Computed values

HSE06 ΔSCF run on simulation model 2 of a non-crystalline SiO2 layer over non-crystalline InGaZnO4, Zn atom (bonded to 5 O at 1.96 to 2.21 Å; 5.1 Å into the amorphous InGaZnO4 from the interface) in a stack (remark: atoms' shifts narrowly missed their lab check; one small model of the interface) finished: Zn 2p core-electron binding energy shift (ΔCEBE), with the a-InGaZnO4 interior average set to zero = -0.19 eV
LAK ΔSCF on r2SCAN geometries run on amorphous In-Ga-Zn-O (In:Ga:Zn = 3:1:2), Zn atom (neighbours O at 1.91, 1.99, 2.06 and 2.18 Å; nearest metal Zn at 2.67 Å; 2.04 Å from the defect) at an O vacancy (charge +2; the missing O was bonded to 1 In, 2 Ga and 1 Zn; nearest metals Zn at 2.0 Å, In at 2.1 Å, Ga at 2.2 Å, Ga at 2.3 Å and In at 3.7 Å) (remark: not checked against measurements; a learned potential made the glass; includes a lasting rearrangement of the glass; without the cell's charged background, about 0.2 eV higher per unit of positive charge) finished: XPS chemical shift ΔEb of the Zn 2p level relative to its mean in the defect-free film = 0.45 eV
r2SCAN ΔSCF run on amorphous gallium-zinc oxide (1:5 Ga:Zn), Zn atom (neighbours O at 1.89, 1.95 and 1.99 Å; H at 1.66 Å; nearest metal Zn at 3.10 Å; 1.66 Å from the defect) at an O vacancy holding two H (charge 0; as two H on metals; the missing O was bonded to 4 Zn; nearest metals Zn at 1.7 Å, Zn at 1.8 Å, Zn at 2.8 Å, Zn at 2.9 Å and Zn at 3.7 Å) (remark: not checked against measurements; a learned potential made the glass) finished: XPS chemical shift ΔEb of the Zn 2p level relative to its mean in the defect-free film = -0.09 eV
r2SCAN ΔSCF run on low-density a-InGaZnO4 (ρ = 5.24 g/cm³), Zn atom (with a share of the trapped electrons; neighbours O at 1.92 and 1.95 Å; nearest metal In at 2.53 Å; 2.09 Å from the defect) at an O vacancy (charge 0; the missing O was bonded to 2 In and 1 Zn; nearest metals In at 1.8 Å, Zn at 2.1 Å, In at 2.5 Å, Ga at 3.1 Å and Ga at 3.6 Å) (remark: not checked against measurements; a learned potential made the glass) finished: XPS chemical shift ΔEb of the Zn 2p level relative to its mean in the defect-free film = 0.64 eV
HSE06 ΔSCF on r2SCAN geometries run on amorphous In-Zn oxide (In:Zn = 1:3), Zn atom (with a share of the trapped electrons; neighbours O at 1.92 and 1.94 Å; nearest metal Zn at 2.39 Å; 1.74 Å from the defect) at an O vacancy holding one H (charge -1; as H on metal; the missing O was bonded to 1 In and 3 Zn; nearest metals Zn at 1.5 Å, Zn at 1.7 Å, Zn at 1.8 Å, Zn at 2.6 Å and Zn at 2.9 Å) (remark: not checked against measurements; a learned potential made the glass; metals trap two of the electrons, and in HSE06 such forms are almost never as stable as charge +1; without the cell's charged background, about 0.2 eV higher per unit of positive charge) finished: XPS chemical shift ΔEb of the Zn 2p level relative to its mean in the defect-free film = 0.47 eV
r2SCAN ΔSCF run on amorphous In-Ga-Zn-O (In:Ga:Zn = 1:3:6), metal atom (of those within 4 Å) whose 1s level changes most at an O vacancy (charge +2) (remark: not checked against measurements; a learned potential made the glass; without the cell's charged background, about 0.2 eV higher per unit of positive charge; some sites aren't minima in HSE06; some sites include a lasting rearrangement of the glass) finished: mean Zn 2p core-level binding-energy shift over 12 Zn sites (relative to the Zn mean in the defect-free film) = 0.50 eV, lowest shift in Zn 2p core-electron binding energy (ΔCEBE) among 12 zinc sites, measured from the zinc mean in the defect-free film = -0.58 eV, Zn 2p BE shift vs. the defect-free film's Zn mean (highest of 12 sites occupied by Zn) = 1.15 eV, avg. ΔBE(Zn 2p) (9 sites bonded to 3 O, vs. mean Zn BE of the defect-free film) = 0.68 eV, avg. ΔBE(Zn 2p) (3 sites bonded to 4 O, vs. mean Zn BE of the defect-free film) = -0.04 eV
LAK ΔSCF on r2SCAN geometries run on amorphous In-Ga-Zn-O (In:Ga:Zn = 2:1:2), nearest metal to an H on metal at an O vacancy holding one H (charge +1) (remark: not checked against measurements; a learned potential made the glass; without the cell's charged background, about 0.2 eV higher per unit of positive charge; some sites include a lasting rearrangement of the glass) finished: mean Zn 2p core-level binding-energy shift over 4 Zn sites (relative to the Zn mean in the defect-free film) = 0.42 eV, lowest shift in Zn 2p core-electron binding energy (ΔCEBE) among 4 zinc sites, measured from the zinc mean in the defect-free film = 0.02 eV, Zn 2p BE shift vs. the defect-free film's Zn mean (highest of 4 sites occupied by Zn) = 0.67 eV
HSE06 ΔSCF on r2SCAN geometries run on amorphous In-Ga-Zn-O (In:Ga:Zn = 3:1:1), Zn atom (neighbours O at 1.91, 1.94 and 2.01 Å; H at 1.70 Å; nearest metal Zn at 2.97 Å; 1.7 Å from the defect) at interstitial H (charge -1; as H on metal; nearest metals Zn at 1.7 Å, In at 1.9 Å, Zn at 2.3 Å, In at 2.7 Å and In at 3.3 Å) (remark: not checked against measurements; a learned potential made the glass; usually not the lowest form at this charge; includes a lasting rearrangement of the glass; without the cell's charged background, about 0.2 eV higher per unit of positive charge) finished: XPS chemical shift ΔEb of the Zn 2p level relative to its mean in the defect-free film = 0.01 eV
HSE06 ΔSCF on r2SCAN geometries run on amorphous In-Ga-Zn-O (In:Ga:Zn = 1:2:1), Zn atom (neighbours O at 1.92, 1.92, 2.08 and 2.09 Å; nearest metal In at 3.21 Å; 2.5 Å from the defect) at interstitial H (charge +1; as a hydroxyl; nearest metals Zn at 2.5 Å, Zn at 2.5 Å, Zn at 2.5 Å, Ga at 3.2 Å and Ga at 3.2 Å) (remark: not checked against measurements; a learned potential made the glass; without the cell's charged background, about 0.2 eV higher per unit of positive charge) finished: XPS chemical shift ΔEb of the Zn 2p level relative to its mean in the defect-free film = 0.32 eV
r2SCAN ΔSCF run on amorphous In-Ga-Zn-O (In:Ga:Zn = 5:1:6), Zn atom (with a share of the trapped electrons; neighbours O at 1.90, 1.93 and 2.05 Å; nearest metal In at 2.64 Å; 4.1 Å from the defect) at interstitial H (charge -1; as a hydroxyl; nearest metals Zn at 2.1 Å, In at 2.4 Å, Zn at 2.5 Å, Zn at 2.6 Å and Zn at 2.9 Å) (remark: not checked against measurements; a learned potential made the glass; the structure isn't a minimum in HSE06; it may ionize in a larger cell; metals trap two of the electrons, and in HSE06 such forms are almost never as stable as charge +1; includes a lasting rearrangement of the glass; without the cell's charged background, about 0.2 eV higher per unit of positive charge) finished: XPS chemical shift ΔEb of the Zn 2p level relative to its mean in the defect-free film = -0.31 eV
r2SCAN ΔSCF run on amorphous gallium-zinc oxide (1:2 Ga:Zn), Zn atom (neighbours O at 1.95, 2.02, 2.05 and 2.05 Å; nearest metal Zn at 2.77 Å), quenched sample no. 1, free of defects (remark: not checked against measurements; a learned potential made the glass) finished: XPS chemical shift ΔEb of the Zn 2p level relative to its mean in the defect-free film = 0.17 eV
r2SCAN ΔSCF run on amorphous In-Ga-Zn-O (In:Ga:Zn = 2:1:3), Zn atom (neighbours O at 1.98, 2.00 and 2.02 Å; H at 1.59 Å; nearest metal In at 2.87 Å; 1.59 Å from the defect) at an O vacancy holding one H (charge +1; as H on metal; the missing O was bonded to 1 In and 2 Zn; nearest metals Zn at 2.0 Å, Zn at 2.2 Å, In at 2.5 Å, Zn at 3.0 Å and In at 3.1 Å) (remark: not checked against measurements; a learned potential made the glass; without the cell's charged background, about 0.2 eV higher per unit of positive charge) finished: XPS chemical shift ΔEb of the Zn 2p level relative to its mean in the defect-free film = 0.44 eV
r2SCAN ΔSCF run on amorphous In-Ga-Zn-O (In:Ga:Zn = 1:1:2), Zn atom (neighbours O at 1.90, 1.98, 1.98 and 1.99 Å; nearest metal In at 3.01 Å; 2.33 Å from the defect) at interstitial H (charge +1; as a hydroxyl; nearest metals Zn at 2.3 Å, In at 2.6 Å, In at 2.8 Å, Ga at 2.8 Å and Zn at 3.3 Å) (remark: not checked against measurements; a learned potential made the glass; without the cell's charged background, about 0.2 eV higher per unit of positive charge) finished: XPS chemical shift ΔEb of the Zn 2p level relative to its mean in the defect-free film = 0.45 eV
LAK ΔSCF on r2SCAN geometries run on amorphous In-Ga-Zn-O (In:Ga:Zn = 4:2:3), Zn atom (neighbours O at 1.87, 1.90, 1.96 and 2.28 Å; nearest metal Zn at 3.01 Å; 2.19 Å from the defect) at an O vacancy (charge +2; the missing O was bonded to 1 In, 1 Ga and 1 Zn; nearest metals Zn at 2.2 Å, In at 2.2 Å, Ga at 2.3 Å, Zn at 3.3 Å and In at 3.4 Å) (remark: not checked against measurements; a learned potential made the glass; without the cell's charged background, about 0.2 eV higher per unit of positive charge) finished: XPS chemical shift ΔEb of the Zn 2p level relative to its mean in the defect-free film = 0.34 eV
LAK ΔSCF on r2SCAN geometries run on amorphous indium-zinc oxide (1:5 In:Zn), Zn atom (neighbours O at 1.89, 1.98 and 2.20 Å; H at 1.58 Å; nearest metal Zn at 2.56 Å; 1.58 Å from the defect) at an O vacancy holding two H (charge 0; as two H on metals; the missing O was bonded to 1 In and 3 Zn; nearest metals Zn at 2.0 Å, Zn at 2.1 Å, In at 2.4 Å, Zn at 2.6 Å and Zn at 2.6 Å) (remark: not checked against measurements; a learned potential made the glass) finished: XPS chemical shift ΔEb of the Zn 2p level relative to its mean in the defect-free film = 0.28 eV
r2SCAN ΔSCF run on amorphous In-Zn oxide (In:Zn = 1:2), Zn atom (neighbours O at 1.92, 1.97, 1.97 and 2.22 Å; nearest metal Zn at 2.59 Å; 3.13 Å from the defect) at interstitial H (charge +1; as a hydroxyl; nearest metals Zn at 2.5 Å, Zn at 2.5 Å, In at 2.7 Å, In at 2.9 Å and Zn at 3.1 Å) (remark: not checked against measurements; a learned potential made the glass; includes a lasting rearrangement of the glass; without the cell's charged background, about 0.2 eV higher per unit of positive charge) finished: XPS chemical shift ΔEb of the Zn 2p level relative to its mean in the defect-free film = 0.55 eV